Simulation summary

We ran r²SCAN on the (110) surface of HfTiMnRh (P4mm) (6.5 Å film) (remark: doubtful) and found that its mean nearest-neighbor separation is 2.624 Å, its slab thickness d between the centres of the outermost atoms is 4.745 Å and its min. internuclear distance is 2.542 Å.

We ran GGA-PBEsol on a (110) film of TiNb (about 14 Å thick, with Zn for the outermost Nb) and found that its mean nearest-neighbor separation is 2.678 Å, its separation of the outermost nuclei along the surface normal is 11.13 Å and its separation between a replacement atom and the closest atom in the rest of the thin film is 2.669 Å.

When monoclinic PtPd6Au2(100) (C2/m, #12) (16.7-Å-thick slab) is calculated with r²SCAN, the mean nearest-neighbor separation is 2.736 Å, the slab thickness d between the centres of the outermost atoms is 15.46 Å and the min. internuclear distance is 2.679 Å.

We ran GGA-PBEsol on the (110) surface of TiTa4Mn5 (P4/mmm) (4.3 Å film) and found that its mean nearest-neighbor separation is 2.448 Å, its slab thickness d between the centres of the outermost atoms is 2.207 Å and its min. internuclear distance is 2.431 Å.

We ran r²SCAN on hexagonal Ta3AsP2(11-20) (P-6m2, #187) (8.3-Å-thick slab) and found that its mean nearest-neighbor separation is 2.498 Å, its slab thickness d between the centres of the outermost atoms is 7.458 Å and its min. internuclear distance is 2.441 Å.

We ran GGA-PBEsol on tetragonal Ir2CoNi(100) (I-4m2, #119) (5.4-Å-thick slab) and found that its mean nearest-neighbor separation is 2.507 Å, its slab thickness d between the centres of the outermost atoms is 3.503 Å and its min. internuclear distance is 2.502 Å.

When trigonal Sr6Rh2Ag(10-11) (P-31m, #162) (9.5-Å-thick slab) is calculated with r²SCAN, the mean nearest-neighbor separation is 2.902 Å, the slab thickness d between the centres of the outermost atoms is 8.070 Å and the min. internuclear distance is 2.773 Å.

We ran GGA-PBEsol on orthorhombic CoCuInBi(110) (Pmc2_1, #26) (16.1-Å-thick slab) and found that its mean nearest-neighbor separation is 2.546 Å, its slab thickness d between the centres of the outermost atoms is 15.58 Å and its min. internuclear distance is 2.285 Å.

We ran r²SCAN on the (010) surface of Hg3S2Te (Cc) (6.5 Å film) and found that its mean nearest-neighbor separation is 2.565 Å, its slab thickness d between the centres of the outermost atoms is 5.140 Å and its min. internuclear distance is 2.507 Å.

We ran r²SCAN on orthorhombic Ti6WAl5(010) (Cmmm, #65) (6.2-Å-thick slab) and found that its mean nearest-neighbor separation is 2.749 Å, its slab thickness d between the centres of the outermost atoms is 4.180 Å and its min. internuclear distance is 2.713 Å.

We ran r²SCAN on tetragonal PtNi5(110) (P4/mmm, #123) (5.5-Å-thick slab) and found that its mean nearest-neighbor separation is 2.413 Å, its slab thickness d between the centres of the outermost atoms is 3.865 Å and its min. internuclear distance is 2.366 Å.

We ran GGA-PBEsol on hexagonal palladium sulfide(11-20) (P6_3/mmc, #194) (5.4-Å-thick slab) and found that its mean nearest-neighbor separation is 2.395 Å, its slab thickness d between the centres of the outermost atoms is 3.497 Å and its min. internuclear distance is 2.394 Å.

When trigonal YbAl2Si2(11-20) (P-3m1, #164) (12.4-Å-thick slab) is calculated with r²SCAN, the mean nearest-neighbor separation is 2.566 Å, the slab thickness d between the centres of the outermost atoms is 10.64 Å and the min. internuclear distance is 2.446 Å.

When tetragonal NpRu2Si2(100) (I4/mmm, #139) (4.1-Å-thick slab) is calculated with GGA-PBEsol, the mean nearest-neighbor separation is 2.468 Å, the slab thickness d between the centres of the outermost atoms is 2.479 Å and the min. internuclear distance is 2.370 Å.

We ran GGA-PBEsol on the (110) surface of Hf2FeCu (P4/mmm) (8.8 Å film) and found that its mean nearest-neighbor separation is 2.592 Å, its slab thickness d between the centres of the outermost atoms is 6.705 Å and its min. internuclear distance is 2.486 Å.

We ran r²SCAN on monoclinic Ti2Mo6Al(100) (C2/m, #12) (12.1-Å-thick slab) and found that its mean nearest-neighbor separation is 2.623 Å, its slab thickness d between the centres of the outermost atoms is 11.40 Å and its min. internuclear distance is 2.539 Å.